First-principles data

Formula	Case	Theory	Remark	Result
near-interface oxygen vacancy in a-HfO2/a-InGaZn4O7	6.7 Å into the amorphous InGaZn4O7 from interface 1, total charge 0, reaction: the O vacancy + H2 → 2 H on its cations	HISS + transition-state theory with a kT/h prefactor	one path at one site in one model; not checked against measurements	log10 of the zero-point-corrected forward rate per second (at 125 °C) -4.6; log10 of the zero-point-corrected forward rate per second (at 400 °C) 2.8; log10 of the zero-point-corrected reverse rate per second (at 125 °C) 4.0; log10 of the zero-point-corrected reverse rate per second (at 400 °C) 7.9
a Si dangling bond (backed by two O and one Si) near the interface of SiO2 on Si(001) (model 2)	0.9 Å into the amorphous SiO2 from interface 1, total charge 0, reaction: Si-H → H in one of that atom's back bonds	HSE06 + transition-state theory with a kT/h prefactor	one path at one site in one model; the bonds that change differ from those named; this method missed its lab check	log10 of the zero-point-corrected forward rate per second (at 125 °C) -18.3; log10 of the zero-point-corrected forward rate per second (at 400 °C) -5.3; log10 of the zero-point-corrected reverse rate per second (at 125 °C) -3.1; log10 of the zero-point-corrected reverse rate per second (at 400 °C) 3.7
O dangling bond (backed by one Si) near the interface of SiO2 on the polar faces of 4H-SiC	3.3 Å into the amorphous SiO2 from interface 1, the Si face, (0001), of 4H-SiC against SiO2, total charge 0, reaction: O-H → bare O + H on a nearby anion	RPBE + transition-state theory with a kT/h prefactor	one path at one site in one model; not checked against measurements	log10 of the zero-point-corrected forward rate per second (at 125 °C) -16.8; log10 of the zero-point-corrected forward rate per second (at 400 °C) -4.5
an As dangling bond (backed by one As, one Ga and one In) near the interface of Al2O3 on As-terminated In0.5Ga0.5As(001)	1.4 Å into the In0.5Ga0.5As from interface 2, the lower As-terminated (001) face of In0.5Ga0.5As against Al2O3, total charge 0, reaction: among the atoms of As• + HF, a step that breaks As-H and forms As-H	r²SCAN + transition-state theory with a kT/h prefactor	one path at one site in one model; a more direct path may be much lower; more than one step, with one saddle converged; not checked against measurements	log10 of the zero-point-corrected forward rate per second (at 125 °C) -10.9; log10 of the zero-point-corrected forward rate per second (at 400 °C) -0.9
O vacancy near the interface of a HfO2 and SiO2 bilayer on Si(001), HfO2 outermost	0.7 Å into the amorphous SiO2 from interface 1, the upper (001) face of Si against SiO2, total charge 0, reaction: Si-Si + HF → Si-F + H-Si	r²SCAN+rVV10 + transition-state theory with a kT/h prefactor	one path at one site in one model; an end point may not be fully relaxed; the reactants have a lower arrangement; not checked against measurements	log10 of the zero-point-corrected forward rate per second (at 125 °C) 1.1; log10 of the zero-point-corrected forward rate per second (at 400 °C) 6.2
near-interface oxygen vacancy in a-HfO2/a-In3GaZn2O8	1.2 Å into the amorphous In3GaZn2O8 from interface 1, total charge +2, reaction: H in the O vacancy + H on a nearby anion → the vacancy + H2	HSE06 + transition-state theory with a kT/h prefactor	one path at one site in one model; the H2 is bound to the site; not checked against measurements	log10 of the zero-point-corrected forward rate per second (at 125 °C) -18.6; log10 of the zero-point-corrected forward rate per second (at 400 °C) -5.5
near-interface V_O, a-Al2O3 on bixbyite In2O3(001)	4.8 Å into the bixbyite In2O3 from interface 2, total charge 0, reaction: the O vacancy + H2 → 2 H on its cations	HSE06 + transition-state theory with a kT/h prefactor	one path at one site in one model; not checked against measurements	log10 of the zero-point-corrected forward rate per second (at 125 °C) 6.0; log10 of the zero-point-corrected forward rate per second (at 400 °C) 9.1; log10 of the zero-point-corrected reverse rate per second (at 125 °C) -5.2; log10 of the zero-point-corrected reverse rate per second (at 400 °C) 2.4
Si dangling bond (three Si back-bonds) near the interface of SiO2 on Si0.75Ge0.25(001) coherently strained to Si	0.8 Å into the Si0.75Ge0.25 from interface 2, total charge 0, reaction: Si• + H2 → Si-H + H	r²SCAN+rVV10 + transition-state theory with a kT/h prefactor	one path at one site in one model; the released atom ends up bonded, not free; an end point may not be fully relaxed; the same calculation in HSE06 missed its lab check	log10 of the zero-point-corrected forward rate per second (at 125 °C) 0.8; log10 of the zero-point-corrected forward rate per second (at 400 °C) 6.0
an O vacancy near the interface of amorphous HfO2 on amorphous InGa3Zn2O8	0.9 Å into the amorphous HfO2 from interface 2, total charge +1, reaction: H in the O vacancy → the vacancy + H on a nearby anion	HSE06 + transition-state theory with a kT/h prefactor	one path at one site in one model; not checked against measurements	log10 of the zero-point-corrected forward rate per second (at 125 °C) -7.0; log10 of the zero-point-corrected forward rate per second (at 400 °C) 1.4
regular Al-O bond near the interface of Al2O3 on Ga-terminated GaAs(001)	1.2 Å into the amorphous Al2O3 from interface 1, the upper cation-terminated (001) face of GaAs against Al2O3, total charge 0, reaction: Al-O + H2 → Al-H + H-O	r²SCAN+rVV10 + transition-state theory with a kT/h prefactor	one path at one site in one model; not checked against measurements	log10 of the zero-point-corrected forward rate per second (at 125 °C) 2.3; log10 of the zero-point-corrected forward rate per second (at 400 °C) 6.8; log10 of the zero-point-corrected reverse rate per second (at 125 °C) 10.4; log10 of the zero-point-corrected reverse rate per second (at 400 °C) 11.6
near-interface oxygen vacancy in a-Al2O3/a-InGa3Zn2O8	1.7 Å into the amorphous InGa3Zn2O8 from interface 2, total charge +1, reaction: H in the O vacancy → the vacancy + H on a nearby anion	r²SCAN + transition-state theory with a kT/h prefactor	one path at one site in one model; an end point may not be fully relaxed; not checked against measurements	log10 of the zero-point-corrected forward rate per second (at 125 °C) -7.7; log10 of the zero-point-corrected forward rate per second (at 400 °C) 1.0
normal Si-O bond near the amorphous SiO2/amorphous InGaZnO4 interface (model 2)	0.8 Å into the amorphous SiO2 from interface 2, total charge 0, reaction: Si-O + H2O → Si-OH + H-O	HISS + transition-state theory with a kT/h prefactor	one path at one site in one model; an end point may not be fully relaxed; more than one step, with one saddle converged; not checked against measurements	log10 of the zero-point-corrected forward rate per second (at 125 °C) -3.8; log10 of the zero-point-corrected forward rate per second (at 400 °C) 3.3